| Crystal | Symmetry | Method | Remark | Enthalpy of formation [eV/atom] |
|---|---|---|---|---|
| Co2PdAu5Ni6 intermetallic | C2, No. 5 | r2SCAN | doubtful: it includes the strain energy of another functional's geometry | 0.1 |
| cadmium mercury zinc sulfide (CdHg2ZnS4) | P3m1, No. 156 | GAM | doubtful: it includes the strain energy of another functional's geometry | -0.2 |
| FrAgSnCl4F2 | C2, No. 5 | r2SCAN | - | -1.7 |
| Cd2Hg3S3Se2 | Imm2 | PBEsol | - | -0.4 |